First-principles data

## bcc W(110) / 7 atomic planes of Ta-terminated rock-salt TaN(111) / fcc Cu(111) junction, listed from the bottom up, matched at 10:9:12 surface cells, strained by up to 4.1%, each crystal's close-packed rows turned from the last one's by 0° then 29°
DFT (r2SCAN) results
remark: an idealized interface; a lower structure may exist
interlayer spacing between the lower W and the TaN: 2.37 Å
d_min(W-N) between the bottom W and the TaN: 3.71 Å
d_min(W-Ta) between the bottom W and the TaN: 2.74 Å

## Si vacancy on the Si-terminated (211) surface of CuAl2-type Ta2Si, ideal cut
RPBE + transition-state theory with r²SCAN vibrations results
remark: the same calculation in r2SCAN missed its lab check on pure metals' adatoms; its lowest form is Ta vacancy plus Ta on Si's site; another, rearranged cut of this plane is lower; this ideal face wouldn't be stable in equilibrium
log10 of the [-111]-direction defect diffusion coefficient in cm²/s at 300 °C: -21.0
log10(δD_s / cm³ s⁻¹) at 100 °C along [-111], stoichiometric crystal: -57.1
log10(δD_s / cm³ s⁻¹) at 300 °C along [-111], stoichiometric crystal: -40.3
log10(δD_s / cm³ s⁻¹) at 400 °C along [-111], stoichiometric crystal: -35.6

## CH3NCH2(ads) → CH3NCH(ads) + H(ads) on Si-terminated RhSi(011) (MnP type, axes b < a < c)
r²SCAN+rVV10//rev-vdW-DF2 results
remark: the same calculation in rev-vdW-DF2 missed its lab check
activation energy from the adsorbed reactant: 0.60 eV
E_a,app (from the gas-phase reactant): -1.05 eV

## bare C54-TiSi2(001), reaction BuPO3H2 → C4H10O3P* + H* (by C-H scission; BuPO3H2 = butylphosphonic acid), 1.57 nm² cell, gas at 10 Pa
transition-state theory on rev-vdW-DF2//r²SCAN+rVV10 results
remark: this method missed its lab check on sticking probabilities; other bonds change too; the slab has a lower form; with estimated vibrations
log10 of the rate constant from the adsorbed state in s⁻¹ at 250 °C: 1.8